Simulation summary

When tetragonal BiOF (001) on rhombohedral BaSnF6 (10-10) is calculated with r²SCAN+rVV10 with HSE06 band edges (remark: this method missed its lab check), the E_c(BiOF) - E_c(BaSnF6) is -0.32 eV.
We ran r²SCAN+rVV10 with HSE06 band edges on orthorhombic SrGd2O4 (100) on trigonal BiPO4 (0001) (remark: 4f levels left out) and found that its E_c(SrGd2O4) - E_c(BiPO4) is 0.96 eV.